Simulation summary

## M-YTaO4 (space group C2/c), Cd substituting for Ta, 1 in 4
PBEsol+U results
net μ_spin per cell: 3 Bohr magnetons
largest atomic spin magnetic moment: 0.663 Bohr magnetons

## Cs2InCl5 (space group P4/mmm), Te substituting for Cl (6-fold site), 1 in 20
r²SCAN+D3(BJ) results
remark: doubtful
net μ_spin per cell: 1 Bohr magnetons
largest atomic spin magnetic moment: 0.543 Bohr magnetons